First-principles data

We ran LAK on r2SCAN geometries on an H atom (neighbours Ga at 1.54 Å (which has 3 O); nearest O at 2.38 and 2.45 Å) at interstitial H (charge -1; as H on metal; nearest metals Ga at 1.5 Å, In at 2.5 Å, Ga at 2.8 Å, Ga at 2.9 Å and Ga at 3.2 Å) in non-crystalline In-Ga oxide of metal composition In:Ga = 1:5 (remark: such values missed their lab check, which had only other elements; a learned potential made the glass; usually not the lowest form at this charge) and found that its ²H quadrupole coupling constant C_Q is 0.083 MHz and its asymmetry parameter of the nuclear quadrupole interaction is 0.13. We ran HSE06 on r2SCAN geometries on an H atom (neighbours In at 1.78 Å (which has 5 O); nearest O at 2.53 and 2.65 Å) at an O vacancy holding two H (charge 0; as two H on metals; the missing O was bonded to 1 In, 1 Ga and 1 Zn; nearest metals Zn at 2.1 Å, Ga at 2.2 Å, In at 2.6 Å, Ga at 2.8 Å and Zn at 3.1 Å) in a-InGaZnO (In:Ga:Zn = 1:4:1) (remark: such values missed their lab check, which had only other elements; a learned potential made the glass) and found that its ²H quadrupole coupling constant C_Q is 0.049 MHz and its asymmetry parameter of the nuclear quadrupole interaction is 0.16.